DFT results

the Ca-Mg compound Ca3Mg (space group P63/mmc) was studied in PET-OMAD-S (machine-learned potential), where its bulk elastic modulus equals 20 GPa. the V-Re compound V2Re (space group P-3m1) was studied in PET-MAD-S 1.6 (machine-learned potential), where its bulk elastic modulus equals 188 GPa. the Cr-Fe-Pd compound Cr2FePd2 (space group Cmcm) was studied in DFT-PBEsol, where its bulk elastic modulus equals 201 GPa. Within DFT-PBEsol, the Y-Pt-Zn compound Y2Pt2Zn (space group Immm) is found to have a bulk elastic modulus of 122 GPa. the Ti-Nb compound TiNb5 (space group C2/m) was studied in PET-OMat-S (machine-learned potential), where its bulk elastic modulus equals 155 GPa. Within DFT-PBEsol, SrCa2TeSe2 (space group Cm) (remark: doubtful: it relaxed to a cell whose proportions differ from the given one's by over 8%) is found to have a bulk elastic modulus of 45 GPa. the Cu-Ni-Co compound Cu2NiCo (space group P4/mmm) was studied in DFT-HSE06, where its bulk elastic modulus equals 132 GPa. Within MACE-MPA-0 (machine-learned potential), the La-Y-Rh compound La3YRh4 (space group Cm) is found to have a bulk elastic modulus of 80 GPa. Within DFT-PBEsol, AgBa2ReO6 (space group Fm-3m) is found to have a bulk elastic modulus of 107 GPa. Within DFT-PBEsol, the Sc-Ni-Pd-Zn compound Sc6NiPd2Zn3 (space group Cmmm) is found to have a bulk elastic modulus of 100 GPa. the Hf-Zr-Ga compound HfZr3Ga4 (space group Cm) was studied in PET-OMAD-S (machine-learned potential), where its bulk elastic modulus equals 110 GPa. Within PET-OMAD-S (machine-learned potential), Sc2ZrIn (space group P4/mmm) (remark: doubtful: it relaxed to a cell whose proportions differ from the given one's by over 8%) is found to have a bulk elastic modulus of 66 GPa. Within DFT-r2SCAN, BaSrMg4 (space group F-43m) is found to have a bulk elastic modulus of 25 GPa. Within DFT-PBEsol, rubidium lanthanum yttrium telluride (Rb2LaYTe4) (space group P2/m) is found to have a bulk elastic modulus of 28 GPa. Within DFT-PBEsol, Mg6GeO8 (space group Fm-3m) is found to have a bulk elastic modulus of 142 GPa. the La-Ir-Pt compound LaIrPt (space group P-6m2) was studied in PET-OMat-S (machine-learned potential), where its bulk elastic modulus equals 129 GPa. Within DFT-PBEsol, titanium selenide (TiSe2) (space group Fd-3m) is found to have a bulk elastic modulus of 49 GPa. Within DFT-PBEsol, potassium lithium magnesium telluride (KLiMgTe2) (space group P3m1) is found to have a bulk elastic modulus of 23 GPa. K4InIBr4 (space group I4/m) was studied in PET-MAD-S 1.6+D3(BJ) (machine-learned potential), where its bulk elastic modulus equals 16 GPa. Within PET-OMat-S (machine-learned potential), Ti4C2SbTe (space group P-6m2) is found to have a bulk elastic modulus of 135 GPa. Ba2Ag2SeTeH2 (space group P4mm) was studied in DFT-PBEsol, where its bulk elastic modulus equals 41 GPa. Within SevenNet-l3i5 (machine-learned potential), NbNiCuAl (space group P-6m2) is found to have a bulk elastic modulus of 172 GPa. Re7Os (space group P-6m2) was studied in DFT-r2SCAN, where its bulk elastic modulus equals 402 GPa. cesium gallium bromide (CsGaBr3) (space group C2/m) was studied in DFT-PBEsol, where its bulk elastic modulus equals 7 GPa.